the gas-phase reaction [ZnMe(NEtMe)]2 → 2 ZnMe(NEtMe); a collision-limit estimate on PBE0-D3(BJ) (remark: not checked against measurements); common logarithm of an upper bound on the high-pressure-limit rate constant in s⁻¹ at 200 °C 5.9; common logarithm of an upper bound on the high-pressure-limit rate constant in s⁻¹ at 300 °C 8.3; common logarithm of an upper bound on the high-pressure-limit rate constant in s⁻¹ at 400 °C 10.0
bare monoclinic WO3(001), ordered monolayer of the phosphonic acid C18H39O3P (R-PO(OH)2 → RPO3H* + H*, R = octadecyl, H* on a surface anion), 3.69 molecules per nm², 2 per cell; optB88-vdW on rev-vdW-DF2 geometries (remark: not checked against measurements; protons moved, so the layer isn't quite the equation's product); per-molecule reaction energy ΔE$_{r}$ (from the uncoated surface and gaseous reactant, ΔE$_{r}$ < 0 favorable) -4.10 eV
O penetration into Al$_{3}$Sc(111) (Al/Sc termination), most weakly bound atom of a 4.6 atoms/nm² O adlayer (4 per cell), the rest remaining adsorbed, from its most stable subsurface site within 2.15 Å of the surface to its most stable site at a depth of 2.15–4.3 Å; r2SCAN+rVV10 on rescaled rev-vdW-DF2 geometries (remark: not checked against measurements; a lower route may have been missed); overall classical barrier height (ZPE excluded) 1.23 eV
corundum (Al$_{2}$O$_{3}$), Al-site Ca ($\mathrm{Ca_{Al}}$), defect charge -1, conc. 1E20 cm-3, w/o free-carrier scattering, directional avg.; HSE06 (partly with r2SCAN force constants) + T-matrix and Boltzmann transport (remark: the same calculation in r2SCAN missed its lab check on dopants that give free carriers; the defect's scattering is probably a little low); lattice thermal conductivity at 300 K with defect scattering from force-constant changes only 31.1 W m-1 K-1
N-for-O substitution in amorphous In-Zn oxide with 1 In to every 5 Zn, E$_{F}$ at the CBM, chemical potentials referenced to ½N$_{2}$ and ½O$_{2}$; HISS (remark: a learned potential made the glass; not checked against measurements, and a related check on crystals missed); σ of the defect formation energy E^f over all sampled sites for q = +1 0.44 eV; σ of the defect formation energy E^f over all sampled sites for q = -1 0.25 eV
the transition state of the gas-phase ligand exchange WCl6 + Zn(C2H5)2 → W(C2H5)Cl5 + Zn(C2H5)Cl, singlet path; ωB97X-V; abs(ν$_{imag}$) 106 cm⁻¹; internuclear distance R(W–Zn) of the additional bond between the two reactant fragments 3.15 Å; Mayer bond order of the additional W–Zn bond between the two reactants 0.14; Hirshfeld group charge Q of the atoms originating from the first reactant 0.01 e
crystalline InGaZnO$_{4}$ (R3m) containing 7.7×10²⁰ cm⁻³ of substitutional Hf on 6.25% of the Ga positions, Ga and Zn ordered into separate layers, periodic impurities in the neutral charge state, lattice vectors from r2SCAN before doping, SOC off; r2SCAN meta-GGA (remark: the same calculation in HSE06 missed its lab check); Drude effective mass in the c direction of the dopant-free host with the same number of electrons in rigid bands 0.395 m_e; Drude effective mass transverse to the c axis of the dopant-free host with the same number of electrons in rigid bands 0.389 m_e
aqueous reaction Si(OH)$_{3}$-N(SiH$_{3}$)$_{2}$ + HF + CH3COOH (Si–N cleavage, silicon nitride cluster model), with 3 extra water molecules treated explicitly, 1 mol L⁻¹ preassembled etchant, via an associative pathway; ωB97M-V/C-PCM//B3LYP-D4 (remark: this method missed its lab check); Gibbs free energy change from the separated reactants to the product complex at 25 °C -19.9 kJ/mol
tetragonal ZrSiO$_{4}$ (I4$_{1}$/amd, tetragonal), Cu interstitial defect ($\mathrm{Cu_{i}}$), at the chemical-potential limit giving the lowest formation energy, Δμ(Cu) = 0 eV (elemental reference); r2SCAN with HSE06 band edges (remark: a lower state may be missing; an unsure finite-size correction; not checked against measurements); defect formation energy ΔH$_{D}$,q (q = +3, E$_{F}$ = E$_{V}$) -2.98 eV
W2N (I41/amd), Al on N's site; optB86b-vdW on r2SCAN geometries (remark: not checked against measurements; the host's order may not be its lowest); Al impurity formation energy, referenced to bulk Al and N$_{2}$ 6.19 eV
the gas-phase dissociative electron attachment e⁻ + RhCp(CO)(py) → RhCp(CO)⁻ + pyridine, py: pyridine; B2GP-PLYP-D3(BJ)//ωB97X-D3(BJ) (remark: not checked against measurements); thermodynamic threshold (T = 0 K) 0.01 eV
gaseous WMe4⁻, doublet, anion of: tetramethyltungsten; ωB97X-D3(BJ); ZPE 3.727 eV
interstitial O in amorphous In-Ga-Zn oxide (In:Ga:Zn = 10:1:1), charge 0, as a peroxide ion, with O bonded to Zn at 2.10 Å, In at 2.28 Å, and O bonded to In at 2.18 Å, In at 2.19 Å, In at 2.37 Å; r2SCAN meta-GGA (remark: a learned potential made the glass); O–O bond distance 1.472 Å; highest harmonic vibrational frequency of the defect atoms (host fixed) 855 cm⁻¹; average Bader charge of those O atoms -0.70 e
HCO adsorbed on Rh(111) with an O precoverage of 7.9 nm⁻², periodic surface cell of 1.01 square nanometres; r2SCAN+rVV10//rev-vdW-DF2 (remark: the same calculation in rev-vdW-DF2 missed its lab check on clean surfaces; the layer rearranges into a higher form than its reference, and a lower one may exist; an adsorbed state may be short-lived; the search may have missed a lower arrangement of the layer; the slab's lower magnetic state isn't used); adsorption energy difference from the bare surface (positive if weaker) 0.97 eV
tetragonal (P42/nmc) HfO2 with Y on 6.25% of the cation sites and compensating vacancies on 1.56% of the O sites, clamped to the polar phase's (001) plane at 0% biaxial strain, in its own lowest orientation, one quasi-random Hf30Y2O63 cell; DFT-LDA (remark: not checked against measurements; the tetragonal cell is distorted, and is tetragonal only on average); calculated energy gap (counting any defect levels) 4.41 eV
monoclinic ZrO$_{2}$, O-site N paired with an O-site vacancy ($\mathrm{N_{O}}$–$\mathrm{V_{O}}$), charge 0, spin 1/2, on the O site with 4 Zr at a mean 2.21 Å and the O site with 3 Zr at a mean 2.09 Å, about C1 symmetry, nucleus: Zr with 5 O at 2.09 to 2.18 Å and 1 N at 2.12 Å, 4.14 Å from the atom with the most spin; HSE06 hybrid DFT (remark: hardly checked against measurements for such a metal; much of the isotropic part may be the PAW potential's error; the isotropic part is numerically unsure by about 3 MHz; the orbital term is left out, and may be large; the isotropic part lacks core polarization); ⁹¹Zr principal hyperfine coupling constant of smallest magnitude -22.0 MHz; A(⁹¹Zr) principal value (middle in magnitude) -28.0 MHz; ⁹¹Zr hyperfine interaction tensor eigenvalue of greatest magnitude -45.9 MHz
(111) surface of silicon with every outermost atom terminated by a single hydrogen atom, etch step (*Si)3Si• + FNO(g) → (*Si)3SiF + NO(g) (the dangling bond taking F from FNO), lateral cell size: 1.15 nm²; RPBE//r2SCAN+rVV10 (remark: not checked against measurements); energy of adsorption before reaction (negative = favourable) -0.68 eV
wurtzite-type CoO(0001) surface with a bridging OH coverage of 5.7 nm⁻² (model of the native oxide of Co), reaction MoOF4 → MoOF3* + F*, 1.40 nm² periodic slab model; r2SCAN+rVV10 (remark: other bonds change too); Mo-O distance of the bond formed in the reaction, in the product geometry 1.75 Å; F-Co distance of the bond formed in the reaction, in the product geometry 2.20 Å
reaction Al(N(CH3)2)2* → Al(N(CH3)2)* + N(CH3)2* on Al-terminated γ-TiAl(110); harmonic transition-state theory on RPBE//rev-vdW-DF2; log10(k$_{f}$/s⁻¹) at 200 °C 4.4; log10(k$_{f}$/s⁻¹) at 300 °C 6.2; log10(k$_{f}$/s⁻¹) at 400 °C 7.5; log10 of the site-normalized backward rate constant in s⁻¹ at unit coverages, 300 °C 12.0
amorphous SiO$_{2}$ surface with OH at an areal density of 4.1 nm⁻², surface O atom (bonded to Si, and to Si of the adsorbate; 0.2 Å below the adsorbate-free surface's top heavy atom) beside reacted SiF2 (inserted into a surface Si-O bond), coverage 0.69 × 10¹⁴ cm⁻²; r2SCAN+rVV10 (remark: one small patch, and a learned potential made the glass; the surface is metastable, as it has a lower form; other products may be lower); bond distance R(O–Si) 1.62 Å; surface–adsorbate O–Si bond length 1.63 Å
cleavage of the Ga–Sb bond by HF in water for the Ga(OH)$_{2}$(H$_{2}$O)-SbH$_{2}$ cluster model of GaSb, 3 added explicit waters, c(etchant) = 1 mol/L, via initial addition of the new group to the metal; r2SCAN-D4/SMD//B3LYP-D4 (remark: this method missed its lab check; includes the metal's uptake of water; the metal may hold too few waters); Gibbs free energy change from the separated reactants to the product complex at 25 °C -10.1 kJ/mol
Mo(110), with half a layer of O in threefold hollows (2×1), C atom (bonded to 2 H, C and I) of intact adsorbed EtI, coverage 0.89 per nm²; r2SCAN ΔSCF on r2SCAN+rVV10 geometries (remark: its lab check passed, but had no case like this); Fermi-referenced C 1s XPS binding energy calibrated to a single measured peak 284.63 eV
reaction Ir(cod)(Cp)* + O* → Ir(cod)* + cyclo[CH(O)CHCHCHCH]* on Ir(211), cod: 1,5-cyclooctadiene; harmonic transition-state theory on RPBE//rev-vdW-DF2 (remark: the path may rise further; a much lower path may exist; only an estimate, as no saddle converged); 200 °C forward rate constant per site at unit coverages, log10(k/s⁻¹) 2.2; 300 °C forward rate constant per site at unit coverages, log10(k/s⁻¹) 4.0; 400 °C forward rate constant per site at unit coverages, log10(k/s⁻¹) 5.2; log10 of the site-normalized backward rate constant in s⁻¹ at unit coverages, 300 °C -16.5
amorphous InGaZnO4 (cooled at 270 K/ps), Zn atom (bonded to 3 O; to 4 O without the defect; 1.67 Å from the defect) at an O vacancy (charge 0; the missing O was bonded to 1 Ga and 2 Zn; nearest metals Ga at 1.5 Å, Zn at 1.7 Å, Zn at 1.9 Å, Ga at 2.7 Å and Ga at 2.7 Å); r2SCAN meta-GGA (remark: such values missed their lab check; a learned potential made the glass; includes a lasting rearrangement of the glass); C_Q(⁶⁷Zn) 15.1 MHz; electric field gradient asymmetry parameter 0.67